α-cristobalite SiO2(101) with 4.9 single silanols per nm² / HSE06//r2SCAN+rVV10 (remark: a thin slab's edges, which may be those of its other face) / valence band maximum relative to the vacuum level: -9.17 eV / conduction band minimum relative to the vacuum level: -1.40 eV
amorphous-phase InGaZnO4, H atom (of a hydroxyl; nearest O at 0.980 and 1.90 Å; its O has Ga at 1.89 Å (which has 4 O), Zn at 2.14 Å (4 O), Zn at 2.43 Å (4 O)) at interstitial H (charge -1; as a hydroxyl; nearest metals Ga at 2.3 Å, Ga at 2.4 Å, Ga at 2.7 Å, Zn at 2.7 Å and Zn at 2.7 Å) / HSE06 on r2SCAN geometries (remark: such values missed their lab check, which had only other elements; a learned potential made the glass; the structure isn't a minimum in HSE06; it may ionize in a larger cell; metals trap two of the electrons, and in HSE06 such forms are almost never as stable as charge +1; includes a lasting rearrangement of the glass) / quadrupole coupling C_Q of ²H: 0.253 MHz / field-gradient asymmetry η: 0.08